First-principles data

crystal & system & theory & remark & equilibrium trap charge state with E$_{F}$ at E$_{v}$ of a-InGaZnO$_{4}$ [e] & charge state of lowest formation energy at the conduction band minimum of amorphous InGaZnO$_{4}$ [e] \\
\hline
near-interface N_O in an a-Al$_{2}$O$_{3}$/a-InGaZnO$_{4}$ stack & site with 1 Al, 1 Ga and 1 In neighbors in amorphous InGaZnO$_{4}$, 0.6 Å away from interface 2 & TASK & one site in one model; shallow levels aren't counted; includes a wider rearrangement of the stack; a more oxidized form may be more stable; its depth differs with its charge & 5 & -1 \\
substitutional N on an O site with added H near the amorphous SiO$_{2}$/amorphous InGaZnO$_{4}$ interface & depth in a-InGaZnO$_{4}$ = 3.0 Å, relative to interface 1 & HISS & one site in one model; shallow levels aren't counted; the passivant doesn't stay bonded at the defect; includes a wider rearrangement of the stack; a more oxidized form may be more stable & 6 & 0.00 \\